Computed values

Q: What does rev-vdW-DF2 give for the band of the antisymmetric deformation of GeH3 bonded to Ge (2 modes per cell) at the reacting site after the step Ge2H6(g) → Ge2H5* + H* (at the two atoms of one dimer (bare Si and bare Ge)) on Si (001) (2×1 phase, H-capped elsewhere) (cell area 2.4 nm²) (remark: the product may have lower forms)?
A: The intensity-weighted mean harmonic frequency is 847 cm^-1.

Q: What does r²SCAN+rVV10 give for the band of the antisymmetric N-H stretch of weakly hydrogen-bonded NH2 bonded to Si (one mode per cell) at the reacting site after the step Ru(chd)(CO)3 → Ru(chd)(CO)2* + CO (chd = 1,3-cyclohexadiene) on β-Si3N4(0001) covered with NH2 (6.0 nm⁻²) and NH (6.0 nm⁻²) (cell area 1.5 nm²) (remark: such values missed their lab check in r2SCAN+rVV10; the product may have lower forms)?
A: The harmonic vibrational wavenumber ν̃ is 3620 cm^-1 and the harmonic frequency ω of the deuterated analog (D for H) is 2669 cm^-1.

Q: What does PBEsol give for the band of the bend of CH bonded to two C and Co (mixed with the C-C stretch of CH bonded to two C and Co; the 3rd highest in wavenumber of 6 such; 2 modes per cell) at the reacting site after the step CoCp(CO)2 → Co(C5H5)(CO)* + CO* on adsorbate-free Ru(0001) (cell area 1.0 nm²) (remark: such values missed their lab check in r2SCAN+rVV10; the product may have lower forms)?
A: The intensity-weighted mean harmonic frequency is 1031 cm^-1.

Task: estimate the r²SCAN+rVV10 result for the band of the symmetric C-H stretch of CH3 bonded to Si (3 modes per cell) at the reacting site before the step O-SiMe3* + AlMe3 → O-AlMe2* + SiMe4 (earlier: SiMe3(NMe2) binds at O-H and loses NMe2 as HNMe2) on alpha-cristobalite SiO2 (101) surface carrying 4.9 × 10¹⁴ single silanols/cm² (cell area 1.6 nm²) (remark: such values missed their lab check in r2SCAN+rVV10).
Answer: intensity-weighted mean harmonic frequency 3008 cm^-1, Morse-corrected vibrational frequency 2882 cm^-1 and harmonic frequency ω of the deuterated analog (D for H) 2162 cm^-1

Task: estimate the PBEsol result for the band of the bend of SiH bonded to three Si (2 modes per cell) at the reacting site after the step PH3(g) → PH2* + H* (at the two atoms of one dimer (bare Si and bare Si)) on adsorbate-free Si0.75Ge0.25(001)-2×1 (cell area 2.4 nm²) (remark: the product may have lower forms).
Answer: intensity-weighted mean harmonic frequency 588 cm^-1

Q: What does rev-vdW-DF2 give for the band of the bend of OH bonded to Al (mixed with the Al-O stretch of OH bonded to Al; 3 modes per cell) at the reacting site before the step O-H* + SiMe3(NMe2) → O-SiMe3* + HNMe2 on AlN(10-10), with one OH on each top Al and one H on each top N (0.9 nm² cell)?
A: The intensity-weighted mean harmonic frequency is 831 cm^-1.

Task: estimate the rev-vdW-DF2 result for the band of the O-H stretch of OH bonded to Ga (one mode per cell) at the reacting site after the step O-SiH3* + H2O → O-SiH2(OH)* + H2 (earlier: SiH3(NiPr2) binds at O-H and loses NiPr2 as HNiPr2) on amorphous InGaZnO4 with 6.9 OH per nm² (1.2 nm² cell) (remark: such values missed their lab check in r2SCAN+rVV10; one small patch, and a learned potential made the glass; the product may have lower forms).
Answer: harmonic vibrational wavenumber ν̃ 3667 cm^-1

Task: estimate the r2SCAN result for the Al_Ge-Si_Ge complex in alpha-quartz germanium dioxide (charge -1, C1 symmetry, local vibrational mode: the 7th highest of 11, in a phonon gap) (remark: its lab check passed, but had no case like this; may lie within the host's longitudinal optical band).
Answer: ω_harm 629 cm^-1